Calculated properties

RPBE//rev-vdW-DF2 run on adsorbed CH3NH2 on Ru(10-11) (remark: the same calculation in rev-vdW-DF2 missed its lab check on binding energies) finished: harmonic free energy of adsorption at 10 Pa (200 °C) = 0.50 eV, harmonic free energy of adsorption at 10 Pa (300 °C) = 0.74 eV, harmonic free energy of adsorption at 10 Pa (400 °C) = 0.97 eV
optB88-vdW//rev-vdW-DF2 run on MoOCl on Si-terminated tetragonal MoSi2(112) (remark: the same calculation in rev-vdW-DF2 missed its lab check on binding energies) finished: harmonic free energy of adsorption at 10 Pa (200 °C) = -4.11 eV, harmonic free energy of adsorption at 10 Pa (300 °C) = -3.81 eV, harmonic free energy of adsorption at 10 Pa (400 °C) = -3.52 eV
RPBE//rev-vdW-DF2 run on BH3 adsorbed on Rh(111) (remark: the same calculation in rev-vdW-DF2 missed its lab check on binding energies) finished: harmonic free energy of adsorption at 10 Pa (200 °C) = -0.89 eV, harmonic free energy of adsorption at 10 Pa (300 °C) = -0.64 eV, harmonic free energy of adsorption at 10 Pa (400 °C) = -0.40 eV
r2SCAN+rVV10//rev-vdW-DF2 run on Al(C2H5)2I adsorbed on Al-terminated Al3Ta(110) (remark: the same calculation in rev-vdW-DF2 missed its lab check on binding energies; some starts fell apart, so it may be short-lived) finished: harmonic free energy of adsorption at 10 Pa (200 °C) = -0.50 eV, harmonic free energy of adsorption at 10 Pa (300 °C) = -0.21 eV, harmonic free energy of adsorption at 10 Pa (400 °C) = 0.08 eV
optB88-vdW//rev-vdW-DF2 run on Al(CH3CH(CH2)CH3)2Cl adsorbed on Al-terminated θ-CuAl2(001) (remark: the same calculation in rev-vdW-DF2 missed its lab check on binding energies) finished: harmonic free energy of adsorption at 10 Pa (200 °C) = -0.33 eV, harmonic free energy of adsorption at 10 Pa (300 °C) = -0.04 eV, harmonic free energy of adsorption at 10 Pa (400 °C) = 0.24 eV
RPBE//rev-vdW-DF2 run on MoBr3 adsorbed on Mo(111) (remark: the same calculation in rev-vdW-DF2 missed its lab check on binding energies; some starts fell apart, so it may be short-lived) finished: harmonic free energy of adsorption at 10 Pa (200 °C) = -4.15 eV, harmonic free energy of adsorption at 10 Pa (300 °C) = -3.86 eV, harmonic free energy of adsorption at 10 Pa (400 °C) = -3.57 eV
rev-vdW-DF2 run on adsorbed N(CH3)3 on Cu(111) (remark: this method missed its lab check on binding energies) finished: harmonic free energy of adsorption at 10 Pa (200 °C) = 0.43 eV, harmonic free energy of adsorption at 10 Pa (300 °C) = 0.68 eV, harmonic free energy of adsorption at 10 Pa (400 °C) = 0.92 eV
optB88-vdW//rev-vdW-DF2 run on NH2CH2CH2NH2 adsorbate on the Al/Ni-terminated NiAl(110) facet (remark: the same calculation in rev-vdW-DF2 missed its lab check on binding energies) finished: harmonic free energy of adsorption at 10 Pa (200 °C) = -0.15 eV, harmonic free energy of adsorption at 10 Pa (300 °C) = 0.13 eV, harmonic free energy of adsorption at 10 Pa (400 °C) = 0.41 eV